According to scalar-relativistic MP2, the phosphorus–cadmium neutral-atom pair in isolation (lowest state found, impact parameter b = 0, vs. E$_{cm}$) (remark: not checked against measurements; less sure, as one determinant describes the pair poorly) has a distance of closest approach (at 1000 eV) of 0.551 Å.
At the scalar-relativistic LDA level, the selenium–indium neutral-atom pair in isolation (lowest state found, impact parameter b = 0, vs. E$_{cm}$) (remark: not checked against measurements) shows a distance of closest approach (at 1 eV) of 1.808 Å, a distance of closest approach (at 3 eV) of 1.741 Å, a distance of closest approach (at 10 eV) of 1.595 Å, a distance of closest approach (at 30 eV) of 1.390 Å, a distance of closest approach (at 100 eV) of 1.129 Å and a distance of closest approach (at 300 eV) of 0.900 Å.
At the scalar-relativistic ωB97M-V level, the silicon–cesium neutral-atom pair in isolation (lowest state found, impact parameter b = 0, vs. E$_{cm}$) (remark: not checked against measurements) shows a distance of closest approach (at 1000 eV) of 0.566 Å and a distance of closest approach (at 3000 eV) of 0.379 Å.
At the scalar-relativistic Hartree-Fock level, the tellurium–hafnium neutral-atom pair in isolation (lowest state found, impact parameter b = 0, vs. E$_{cm}$) (remark: not checked against measurements) shows a distance of closest approach (at 300 eV) of 0.996 Å, a distance of closest approach (at 1000 eV) of 0.742 Å and a distance of closest approach (at 3000 eV) of 0.546 Å.
At the scalar-relativistic MP2 level, the tantalum–bismuth neutral-atom pair in isolation (lowest state found, impact parameter b = 0, vs. E$_{cm}$) (remark: not checked against measurements) shows a distance of closest approach (at 300 eV) of 1.035 Å.
At the scalar-relativistic PBE0 level, the selenium–antimony neutral-atom pair in isolation (lowest state found, impact parameter b = 0, vs. E$_{cm}$) (remark: not checked against measurements) shows a distance of closest approach (at 1000 eV) of 0.668 Å and a distance of closest approach (at 3000 eV) of 0.472 Å.
According to scalar-relativistic MP2, the magnesium–antimony neutral-atom pair in isolation (lowest state found, impact parameter b = 0, vs. E$_{cm}$) (remark: not checked against measurements; less sure, as one determinant describes the pair poorly; the basis may hold a barely bound electron too tightly) has a distance of closest approach (at 3000 eV) of 0.3549 Å.
At the scalar-relativistic LDA level, the chlorine–nickel neutral-atom pair in isolation (lowest state found, impact parameter b = 0, vs. E$_{cm}$) (remark: not checked against measurements) shows a distance of closest approach (at 1 eV) of 1.464 Å, a distance of closest approach (at 3 eV) of 1.413 Å, a distance of closest approach (at 10 eV) of 1.293 Å, a distance of closest approach (at 30 eV) of 1.114 Å, a distance of closest approach (at 100 eV) of 0.878 Å and a distance of closest approach (at 300 eV) of 0.685 Å.
According to scalar-relativistic MP2, an isolated pair of neutral Mn and Tc atoms (lowest electronic state found, head-on collision, by centre-of-mass energy) (remark: not checked against measurements; less sure, as one determinant describes the pair poorly; far from CCSD(T), as second order isn't enough) has a distance of closest approach (at 10 eV) of 1.305 Å.
According to scalar-relativistic r²SCAN, an isolated pair of neutral Ge and Sb atoms (lowest electronic state found, head-on collision, by centre-of-mass energy) (remark: not checked against measurements) has a distance of closest approach (at 1 eV) of 1.864 Å, a distance of closest approach (at 3 eV) of 1.783 Å, a distance of closest approach (at 10 eV) of 1.616 Å, a distance of closest approach (at 30 eV) of 1.396 Å, a distance of closest approach (at 100 eV) of 1.125 Å and a distance of closest approach (at 300 eV) of 0.895 Å.
At the scalar-relativistic r²SCAN level, the zinc–platinum neutral-atom pair in isolation (lowest state found, impact parameter b = 0, vs. E$_{cm}$) (remark: not checked against measurements) shows a distance of closest approach (at 300 eV) of 0.887 Å, a distance of closest approach (at 1000 eV) of 0.663 Å and a distance of closest approach (at 3000 eV) of 0.4898 Å.
According to scalar-relativistic MP2, the silver–hafnium neutral-atom pair in isolation (lowest state found, impact parameter b = 0, vs. E$_{cm}$) (remark: not checked against measurements; lacks spin-orbit coupling, which matters here) has a distance of closest approach (at 1 eV) of 2.050 Å, a distance of closest approach (at 3 eV) of 1.909 Å, a distance of closest approach (at 10 eV) of 1.683 Å, a distance of closest approach (at 30 eV) of 1.447 Å and a distance of closest approach (at 100 eV) of 1.183 Å.